The etch step *OH + *OH → *O + H2O(g) (H2O forming from OH and a neighbouring OH; once the site has reacted with 2 HBr) on bare monoclinic ZrO2(-111) (1.33 nm² cell) was studied in r²SCAN+rVV10 (remark: the initial surface may have a lower form), where its ZPE(separated products) − ZPE(reactants) equals -0.10 eV. a (110) superlattice of rutile TiO2 and SnO2 (1 and 3 cation planes in turn, stress-free, space group Pm, the ideal rutile cell's axes a ≤ b) was studied in r²SCAN+rVV10 (remark: not checked against measurements; undoped rutile TiO2 comes out much too soft), where its site-averaged Ti polar displacement δ_a equals 0.135 Å, its average polar shift of Ti in the b direction equals 0.135 Å, its site-averaged Ti polar displacement δ_c equals 0.060 Å and its ionic dipole moment per unit volume from formal charges equals 9.4 μC/cm². MoO2 on Mo(111) was studied in rev-vdW-DF2 (remark: this method missed its lab check on binding energies), where its Gibbs adsorption energy within the harmonic approximation at 200 °C and 10 Pa equals -5.92 eV, its Gibbs adsorption energy within the harmonic approximation at 300 °C and 10 Pa equals -5.63 eV and its Gibbs adsorption energy within the harmonic approximation at 400 °C and 10 Pa equals -5.34 eV. perovskite SrHfO3 ((110) film at 0% biaxial strain, space group P-1) was studied in r²SCAN+rVV10 (remark: not checked against measurements), where its energy of the strained cell relative to the stress-free cell equals 0.2 meV per formula unit and its average in-plane stress (tensile positive) equals -0.1 GPa. Within DFT-r2SCAN, hcp Ru(0001) capped with CrB-type HfAl(001) (bottom → top, 8:3 surface cells, ε_max = 2%, close-packed rows ∥) (remark: this method missed its lab check; an idealized interface; it has moments that may be an artifact) is found to have an adhesion work of HfAl atop Ru of 4.27 J/m². Within DFT (LDA), samarium aluminate perovskite is found to have a static dielectric constant (at 0 K) of 18. Within LAK with a full core hole on r²SCAN geometries, an O atom (neighbours In at 2.06 Å (which has 5 O), In at 2.13 Å (5 O), In at 2.21 Å (5 O), In at 2.45 Å (5 O); 2.4 Å from the defect) at an O vacancy (charge +2; the missing O was bonded to 2 In and 2 Ga; nearest metals Ga at 2.2 Å, In at 2.3 Å, In at 2.5 Å, Ga at 2.8 Å and Zn at 3.3 Å) in amorphous 4:1:1 indium-gallium-zinc oxide (broadened by 1 eV, energy scale aligned to the experimental peak of ZnO) (remark: such values missed their lab check; a learned potential made the glass; includes a lasting rearrangement of the glass) is found to have an onset energy of the oxygen K-edge NEXAFS spectrum at the 0.25 Mb level of 531.39 eV, an intensity-weighted mean energy of the O K-edge absorption (528–548 eV) of 538.13 eV, an O K-edge XAS peak position (1st of 4 peaks) of 532.8 eV, an O K-edge NEXAFS peak energy (2nd peak out of 4) of 535.4 eV, an O K-edge absorption peak energy (3rd of 4 peaks) of 541.1 eV and an energy of the 4th of 4 peaks in the oxygen K-edge X-ray absorption spectrum of 543.3 eV. Within LC-ωPBE-D3(BJ)/SMD//B3LYP-D4 with no outer waters, the reaction [Ce(H2O)8]³⁺ + C6H4O2²⁻ ⇌ [Ce(C6H4O2)(H2O)7]⁺ + H2O in aqueous solution (ligand, in any protonation state: catecholate) (remark: the same calculation in ωB97M-V/SMD missed its lab check; the method's mean absolute error on like measurements is 8.8 log units) is found to have a common logarithm of the equilibrium binding constant at 25 °C of 24.0.